Computed values

Within r²SCAN+rVV10, the reaction Hf(NMe2)4 → C8H23HfN4* + H* (by C-H scission; Hf(NMe2)4 = tetrakis(dimethylamido)hafnium) at a full inhibitor layer of bis(dimethylamino)dimethylsilane (bound by SiMe2(NMe2)2 → SiC6H17N2* + ½ H2; 1.9 per nm²) on clean Ru(0001) (1.57 nm² cell) (remark: the inhibitors move aside, over an unknown barrier) is found to have a Bader atomic charge of the C atom taking part in the reaction, at the transition state of 0.29 e and a Bader atomic charge of the H atom taking part in the reaction, at the transition state of -0.11 e.

The reaction [C4H6O2]H* + RuO4 → [C4H6O2]ORuO2(OH)* at a full inhibitor layer of butanoic acid (bound by nPrCOOH + NH2* → C4H7O2* + NH3; 4.3 per nm²) on amorphous Si₃N₄ with 4.3×10¹⁴ cm⁻² NH₂ and 4.3×10¹⁴ cm⁻² NH (1.16 nm² cell) was studied in r²SCAN+rVV10 (remark: one patch of a glass that a learned potential made; the slab has a lower form), where its Bader atomic charge of the C atom taking part in the reaction, at the transition state equals -0.07 e and its Bader atomic charge of the H atom taking part in the reaction, at the transition state equals 0.39 e.

The reaction Hf(MeCp)2Me(OMe) → C14H19HfO* + H* (by C-H scission; Hf(MeCp)2Me(OMe) = methoxo(methyl)bis(methylcyclopentadienyl)hafnium) at a full inhibitor layer of ethanol (bound by EtOH → C2H5O* + ½ H2; 6.7 per nm²) on clean W(110) (1.48 nm² cell) was studied in r²SCAN+rVV10 (remark: an unconfirmed saddle; its electronic state is in doubt; the inhibitors move aside, over an unknown barrier), where its Bader atomic charge of the C atom taking part in the reaction, at the transition state equals 0.56 e and its Bader atomic charge of the H atom taking part in the reaction, at the transition state equals -0.32 e.

The reaction Mo(cht)(CO)3 → Mo(cht)(CO)2* + CO* (Mo(cht)(CO)3 = tricarbonyl(cycloheptatriene)molybdenum) at a full inhibitor layer of aniline (bound by aniline → C6H6N* + ½ H2; 2.6 per nm²), less one molecule per cell, on clean Mo(110) (1.54 nm² cell) was studied in r²SCAN+rVV10 (remark: a spectator ligand has slipped on or left its metal; an unconfirmed saddle), where its Bader atomic charge of the C atom taking part in the reaction, at the transition state equals -0.27 e.